First-principles data

- (101̄0)-oriented Ni₁₁GaGe₄Si₂O₂₄ surface (P3̄m1, trigonal): r²SCAN vacuum work function 4.40 eV
- SiPOF5 (Cm): HSE06+D3 net magnetization 0.00 μB/atom
- (112̄2)-oriented SrZnBiH surface (P3m1, trigonal): r²SCAN surface energy σ 0.61 J/m²
- Nd₂PdPtO₅ (Pm, monoclinic): an optimally tuned hybrid (remark: 4f levels left out) computed bandgap 2.80 eV
- BeCl₂ (I4̄3m, cubic): PBE0 static dielectric constant κ 3.5
- Zr₂MoN₂ (I4/mmm, tetragonal), spin-orbit: if heavy: r²SCAN line resistivity at 8 nm linewidth and 300 K (square cross-section, r2SCAN with any spin-orbit coupling correction) 22.6 uOhm cm
- ordered MgTe₀.₅S₀.₅ (Pna2₁, orthorhombic): r²SCAN+rVV10 (remark: without LO-TO splitting) highest Γ-point phonon frequency 349 cm^-1
- AgCuGa₂O₄ (P6̄m2, hexagonal): Boltzmann equation in r²SCAN fraction of the phonon thermal conductivity carried by interband tunneling at room temperature (r2SCAN BTE) 1.23 %, max/min LTC anisotropy at room temperature (DFT-r2SCAN + BTE) 1.41, minimum over directions of the lattice thermal conductivity κ_l at room temperature from r2SCAN Boltzmann transport 19.74 W m⁻¹ K⁻¹, mean phonon Γ/ω at room temperature (r2SCAN BTE) 1.62 %, average lattice thermal conductivity at room temperature from the Boltzmann transport equation with r2SCAN 22.46 W m⁻¹ K⁻¹, average lattice thermal conductivity at room temperature for a grain size of 50 nm (r2SCAN) 10.3 W m⁻¹ K⁻¹
- LaSc(BO₃)₂ (R3̄, rhombohedral): HSE06 net magnetization 0.00 μB/atom
- NbTcN (P4/nmm): r²SCAN shear elastic modulus 166 GPa, E 424 GPa
- Gd₂Y₂O₄TeF₂ (R3̄m, rhombohedral): r²SCAN computed bandgap 1.14 eV
- Ni6GeO8 (Fm-3m): r²SCAN+U+rVV10 bulk modulus K 192 GPa